DFT results

[DFT (PBEsol)] wurtzite Al₀.₇₅Sc₀.₂₅N with substitutional Be (4.17% of cations) and substitutional O (4.17% of anions), zero pressure, one Al₃₄Sc₁₂Be₂N₄₆O₂ SQS, single-domain state (remark: not checked against measurements): C11 = 299 GPa, C12 = 139 GPa, C13 = 124 GPa, C33 = 216 GPa, C44 = 98 GPa
[PBEsol ΔSCF on HSE06 geometries] SiO₂ on the (001) surface of relaxed Si₀.₂₅Ge₀.₇₅, mean line of the regular Si atoms inside the amorphous SiO2 in a stack (remark: one small model of the interface; the alloy is an ordered stand-in; includes this model's interface dipole): Si 2p core-level energy below the Si₀.₂₅Ge₀.₇₅ valence band maximum, with one-point calibration to experiment = 104.00 eV
[CCSD(T) with measured sublimation enthalpies] the reaction RuCp2(g) + chd(g) → Ru(s) + C6H6(g) + 2 CpH(g), chd: 1,3-cyclohexadiene: ΔH_r at 298 K = 0.27 eV
[binary-encounter-Bethe (BEB) theory on Hartree-Fock orbitals with an ωB97M-V threshold] gaseous RhCp(CO)(N2), name: carbonyl(cyclopentadienyl)(dinitrogen)rhodium (remark: not checked against measurements; Hartree-Fock's electronic state may differ from DFT's): total ionization cross section at an incident electron energy of 8 eV = 0.194 Å², total ionization cross section at an incident electron energy of 10 eV = 0.727 Å², total ionization cross section at an incident electron energy of 12 eV = 1.67 Å², total ionization cross section at an incident electron energy of 15 eV = 3.40 Å², total ionization cross section at an incident electron energy of 20 eV = 7.06 Å², total ionization cross section at an incident electron energy of 30 eV = 13.4 Å²
[ωB97M-V//ωB97X-D3(BJ)] the gas-phase ion-pair formation e⁻ + InBr → In⁺ + Br⁻ + e⁻ (remark: not checked against measurements): E_th (thermochemical, 0 K) = 6.31 eV
[HSE06 hybrid DFT] ferroelectric LiTaO₃ (R3c), indium atom occupying a tantalum lattice site (remark: the host's gap is unsure): (+4/+3) thermodynamic transition level above the valence band edge = 0.61 eV, (+4/+3) thermodynamic transition level below the conduction band edge = 4.88 eV, (+3/+2) thermodynamic transition level above the valence band edge = 1.09 eV, (+3/+2) thermodynamic transition level below the conduction band edge = 4.39 eV, (+2/-2) thermodynamic transition level above the valence band edge = 1.27 eV, (+2/-2) thermodynamic transition level below the conduction band edge = 4.21 eV
[scalar-relativistic r2SCAN] isolated neutral He–Co atom pair, spin-polarized (unrestricted), lowest state found (remark: spin-contaminated, so the true ground state's may differ): net unpaired electron count at an internuclear distance of 1.1 Å = 1, net unpaired electron count at an internuclear distance of 1.2 Å = 1, net unpaired electron count at an internuclear distance of 1.3 Å = 1
[HSE06+D3(BJ)//r2SCAN+rVV10] Rh_2 cluster on α-cristobalite SiO₂(101) functionalized with F at 4.9 per nm², most stable cluster geometry obtained, surface reaction not included (remark: the same calculation in r2SCAN+rVV10 missed its lab check; rests on an intact structure that is metastable against reacting with the surface; the flat form isn't level): energy released per atom on forming the adsorbed cluster from free gas-phase atoms (positive if exothermic) = 1.16 eV
[B2GP-PLYP-D3(BJ)//ωB97X-D3(BJ)] gaseous IrOI2, name: diiodooxoiridium (remark: not checked against measurements; a ground state's spin is unsure): adiabatic ionization energy = 8.48 eV
[HSE06-D3(BJ)//r2SCAN+rVV10] a-Si₃N₄ surface bearing 4.3 NH₂ groups and 4.3 NH groups per nm², reaction [C5HF6O2]* + HfCp(NMe2)3 → NMe2* + [C5HF6O2]Hf(C5H5)(NMe2)2 (HfCp(NMe2)3 = (cyclopentadienyl)tris(dimethylamido)hafnium) at a full inhibitor layer of hexafluoroacetylacetone (enol) (bound by Hhfac + NH2* → C5HO2F6* + NH3; 1.7 per nm²), 1.16 nm² surface unit cell (remark: not checked against measurements; its edge-sharing tetrahedra may be unusually reactive; one patch of a glass that a learned potential made; the slab has a lower form): ΔE_rxn (separated reactants → adsorbed products) = -0.73 eV, reaction energy between isolated reactants and isolated products = -0.71 eV
[r2SCAN on HSE06 geometries] m-HfO₂, silicon atom occupying a hafnium lattice site adjacent to the nitrogen interstitial, charge 0, spin 1/2, about C1 symmetry, nucleus: O with 1 Si at 1.68 Å and 2 Hf at 2.14 to 2.20 Å, 2.68 Å from the atom with the most spin (remark: this charge is never the stable one; in a test radical the isotropic part was over 25% off the all-electron value): isotropic ¹⁷O HFCC = -4.84 MHz, axial component of the ¹⁷O hyperfine tensor, (A∥ − A_iso)/2 = -2.66 MHz
[ωB97M-V/SMD//B3LYP-D4 with 12 explicit outer waters plus a DLPNO-CCSD(T) correction found without them] acid–base equilibrium C₇H₄NO₄⁻ ⇌ H⁺ + C₇H₃NO₄²⁻ in aqueous medium, ligand, in any protonation state: dipicolinate (remark: the method's mean absolute error on like measurements is 1.0 log units; a structure keeps a stray imaginary mode): acid dissociation exponent at 25 °C = 5.7
[LAK with a full core hole on r2SCAN geometries] amorphous InGaZnO4 (cooled at 270 K/ps), O atom (neighbours Ga at 1.79 Å (which has 4 O), Ga at 1.88 Å (5 O), Zn at 2.01 Å (5 O)), defect-free, quenched sample 4, rearranged to a lower form, 1 eV broadening, energy scale calibrated to ZnO's measured peak (remark: not checked against measurements; a learned potential made the glass): σ_peak (O K-edge absorption, 1st of 2 peaks) = 1.25 Mb, X-ray absorption cross-section σ at the 2nd of 2 O K-edge peaks = 0.63 Mb
[LAK on r2SCAN geometries] amorphous oxide with a metal composition of In:Ga:Zn = 1:2:1, O atom (bonded to 3 In and 1 Ga; 3.45 Å from the defect) at interstitial H (charge +1; as a hydroxyl; nearest metals Zn at 2.4 Å, Ga at 2.4 Å, In at 2.4 Å, Ga at 2.8 Å and In at 2.8 Å) (remark: such values missed their lab check; a learned potential made the glass): ¹⁷O C_Q = 1.46 MHz
[r2SCAN ΔSCF on r2SCAN+rVV10 geometries] clean (111) surface of aluminum, F atom (in F5W; bonded to W; one of 3 alike) of reacted WF6 (split into F5W (on Al) and F (on Al)), areal coverage of 0.91 per square nanometer (remark: not checked against measurements; other products may be lower): ΔE_B(F 1s) relative to W-bonded F in WF₆ gas with the surface's pre-adsorption work function added = -5.14 eV, F 1s CLS in the initial-state approximation, relative to F bonded to W in gas-phase WF₆, after addition of the adsorbate-free slab's work function = -2.24 eV, electronic relaxation part of the work-function-corrected fluorine 1s XPS shift vs. F attached to W in WF₆ vapour (Φ of the adsorbate-free surface added) = -2.90 eV
[rev-vdW-DF2] CCNH₂* → CNH₂* + C* on Co(0001): C–C distance at the transition state (breaking bond) = 1.91 Å, transition-state imaginary-mode wavenumber with immobile slab atoms, sign dropped = 381 cm^-1, transition-state net Bader charge of the adsorbate = -0.71 e, zero-point energy correction to the forward activation energy = -0.04 eV
[rev-vdW-DF2] NH₃* + Cl* → NH₂* + HCl* step on the (111) surface of Ir (remark: this method missed its lab check): activation energy E_a (reference: reactants adsorbed separately) = 1.89 eV
[r2SCAN+rVV10] (0001)-oriented wurtzite-type AlN between Mo-terminated MoN(0001) electrodes at zero bias, film thickness 8 cation planes, NiAs-structured MoN strained in-plane to match the film, atomically sharp interfaces, single-domain state (remark: this method missed its lab check; includes any change in the interface's bonding): Φ_n(P away from electrode) − Φ_n(P toward electrode) = -0.65 eV, change in electron Schottky barrier height on polarization reversal, scaled to a thick film (P away from minus toward the electrode) = -0.63 eV, λ_eff = -0.021 Å
[r2SCAN+rVV10] a free-standing (111) film of 5 cation layers cut from polar orthorhombic (Pca21) ZrO2, polar axis c, 1×2 cell, with 1 × (O²⁻ added on the positive face and O²⁻ taken off on the negative face) per 92 Å² cell (remark: not checked against measurements): mean cation–anion bond length in cation layer 1 (numbered from the positively polarized face) = 2.109 Å, mean cation–anion bond length in cation layer 2 (numbered from the positively polarized face) = 2.151 Å, mean cation–anion bond length in cation layer 3 (numbered from the positively polarized face) = 2.149 Å, mean cation–anion bond length in cation layer 4 (numbered from the positively polarized face) = 2.146 Å, mean cation–anion bond length in cation layer 5 (numbered from the positively polarized face) = 2.117 Å
[rev-vdW-DF2 on r2SCAN+rVV10 geometries] Si₄O₅N₂ glass, one CH4 molecule, energetically preferred site in one glass model, centered 3.24 Å from the nearest atom of the unperturbed network, closest approach H–O at 2.46 Å (remark: not checked against measurements; a learned potential made the glass): E_sol (vs. free gas, < 0 if bound) = -0.26 eV
[ωB97M-V/C-PCM//B3LYP-D4] rupture of the Si–N bond of Si(NH₂)₃-N(SiH₃)₂ (a molecular model of silicon nitride) by the HF₂⁻ anion together with the NH₄⁺ cation in water, explicit solvation by 3 extra waters, 1 molar etchant in preassociated form, associative channel (remark: this method missed its lab check; the change with temperature is unreliable; probably overstates the barrier, as another protonated group would leave first; a lower path may exist; ωB97M-V's Si-N barriers are far below those from measured etch rates): log10 of the per-bond transition state theory rate in s⁻¹ at 80 °C with 1 M preformed etchant complex = -2.5
[r2SCAN meta-GGA] non-crystalline In-Ga oxide of metal composition In:Ga = 3:1, O atom (bonded to 2 In and 1 Ga at 1.94 to 2.14 Å), melt-quench model no. 1, without defects (remark: such values missed their lab check; a learned potential made the glass): ¹⁷O C_Q = 2.94 MHz, EFG tensor asymmetry = 0.46
[PBE0-D3(BJ)] gaseous SeCl: Se-Cl bond length (central atom to ligand) = 2.117 Å, intrinsic atomic orbital charge on the central Se = 0.13 e, Bader charge of the central Se atom = 0.30 e
[HSE06 (relaxed in HSE06)] H_i in a-In-Ga-Zn-O (In:Ga:Zn = 2:2:1), 168-atom model no. 1, E_F = E_CBM, chemical potential from ½H₂ (remark: a learned potential made the glass; not checked against measurements; includes a lasting rearrangement of the glass): E_form at the most stable site (OH beside 2 trapped e⁻, q = -1) = 0.48 eV